Computed values

otherwise clean GaN(10-10), strained by +3.0% in its plane, reaction NH3(g) + CH3* → NH2* + CH4(g) (exchange with a surface group; the molecule's H atom bonds to the surface group's C atom, and the rest of the molecule stays on the surface) at a surface Ga atom, a neighbouring N bears H, 1.40 nm² cell | r2SCAN+rVV10 (remark: not checked against measurements) | adsorption energy before reaction (negative if bound): -1.60 eV | energy of reaction between isolated reactants and isolated products: 0.08 eV | reaction energy from separated reactants to adsorbed products, before desorption: -0.27 eV | desorption energy of the gaseous product: 0.35 eV
clean Si(111)-2×2 with adatoms, reaction Ga(CH3)3(g) → Ga(CH3)2* + CH3* (dissociative adsorption; Ga(CH3)2 goes to the Si rest atom and CH3 to the Si adatom) at an adatom and the nearest rest atom (bare Si and bare Si), in-plane supercell area of 1.54 nm² | HSE06-D3(BJ)//r2SCAN+rVV10 (remark: not checked against measurements) | reactant adsorption energy (negative if bound): -1.12 eV | E(product) − E(separated reactants): -2.79 eV
β-Si3N4(0001) with 6.0 NH2 and 6.0 NH per nm², reaction N-H* + InMe3 → N-InMe2* + CH4 (first ligand exchange), 1.50 nm² cell | HSE06-D3(BJ)//r2SCAN+rVV10 (remark: not checked against measurements) | adsorption energy before reaction (negative if bound): -1.15 eV | energy of reaction between isolated reactants and isolated products: -0.89 eV | energy of the separated products relative to the separated reactants, at the best site found: -1.27 eV | reaction energy from separated reactants to adsorbed products, before desorption: -1.08 eV | desorption energy of the gaseous product: 0.19 eV
otherwise H-covered Si(110), reaction Si2H6(g) → SiH3* + SiH3* (dissociative adsorption; SiH3 goes to the Ge atom and SiH3 to the Si atom) at two bonded surface atoms (bare Si and bare Ge), 1.25 nm² cell | HSE06-D3(BJ)//r2SCAN+rVV10 with a ωB97M-V cluster correction (remark: not checked against measurements) | adsorption energy before reaction (negative if bound): -0.54 eV | E(product) − E(separated reactants): -2.42 eV
clean Si(001)-2×1, reaction SiH4(g) → SiH3* + H* (dissociative adsorption; SiH3 goes to the As atom and H to the Si atom) at the two atoms of one dimer (bare Si and bare As), 2.36 nm² cell | rev-vdW-DF2//r2SCAN+rVV10 (remark: not checked against measurements) | adsorption energy before reaction (negative if bound): -0.10 eV | E(product) − E(separated reactants): -1.17 eV
hydroxylated (101) surface of α-cristobalite SiO<sub>2</sub>, 4.9 OH nm⁻², all single silanols, reaction O-H* + MoOCl4 → O-MoCl4(OH)* (addition across a double bond), A = 1.63 nm² per surface cell | HSE06-D3(BJ)//r2SCAN+rVV10 (remark: not checked against measurements) | adsorption energy before reaction (negative if bound): -1.00 eV | E(product) − E(separated reactants): -0.36 eV
hydrogen-terminated 4H-SiC (0001) with bilayer-height steps, reaction SiH2(g) + H* → SiH3* (insertion in a surface bond) at a surface C atom at a step's edge, A = 2.62 nm² per surface cell | HSE06-D3(BJ)//r2SCAN+rVV10 (remark: not checked against measurements; a structure isn't fully relaxed) | adsorption energy before reaction (negative if bound): -0.43 eV | E(product) − E(separated reactants): -2.53 eV
bare h-La<sub>2</sub>O<sub>3</sub>(0001) slab, etch step HBr(g) → Br (on 2 La) + H (on 1 O) (HBr splitting its H-Br bond, starting over La and O), surface area of 1.20 nm² per cell | HSE06-D3(BJ)//r2SCAN+rVV10 (remark: not checked against measurements) | adsorption energy before reaction (negative if bound): -0.39 eV | energy of the product relative to the separated reactants: -2.33 eV
amorphous InGaZnO<sub>4</sub> with an unpassivated surface, etch step *In + *OH + HF(g) → *In-F + H2O(g) (HF turning OH into H2O, with its F going to In; once the site has reacted with 1 HF), surface area of 1.16 nm² per cell | rev-vdW-DF2//r2SCAN+rVV10 (remark: not checked against measurements; one patch of a glass that a learned potential made) | adsorption energy before reaction (negative if bound): -0.40 eV | E<sub>rxn</sub>, isolated reactants to isolated products: -0.02 eV | reaction energy from the separated reactants to the adsorbed products, before desorption: -0.34 eV | product desorption energy: 0.33 eV
α-AlF<sub>3</sub>(01-12) at its sixfold-coordinated site, ligand transfer F* + AlCl(CH3)2 → CH3* + AlFCl(CH3), which hands CH3 to a top Al atom (originally bonded to 6 F), surface area of 1.92 nm² per cell | ωB97M-V//r2SCAN+rVV10 (remark: not checked against measurements) | adsorption energy before reaction (negative if bound): -2.17 eV | E<sub>rxn</sub>, isolated reactants to isolated products: 0.11 eV | reaction energy from the separated reactants to the adsorbed products, before desorption: -2.67 eV | product desorption energy: 2.79 eV
H-covered Ge(110), reaction Si3H8(g) + H* → Si2H5* + SiH4(g) (exchange with a surface group; the molecule's Si atom gives one of its own H atoms to the leaving group, and takes the surface's) at a surface Ge atom, 1.36 nm² cell | rev-vdW-DF2//r2SCAN+rVV10 (remark: not checked against measurements) | adsorption energy before reaction (negative if bound): -0.34 eV | energy of reaction between isolated reactants and isolated products: -0.46 eV | reaction energy from separated reactants to adsorbed products, before desorption: -0.63 eV | desorption energy of the gaseous product: 0.17 eV
clean (111) surface of Cu<sub>2</sub>O, ligand transfer O* + SOCl2 → O-SOCl* + Cl*, which hands Cl to a top Cu atom (originally bonded to 1 O), surface area of 1.24 nm² per cell | HSE06-D3(BJ)//r2SCAN+rVV10 (remark: not checked against measurements) | adsorption energy before reaction (negative if bound): -1.04 eV | energy of the product relative to the separated reactants: -2.74 eV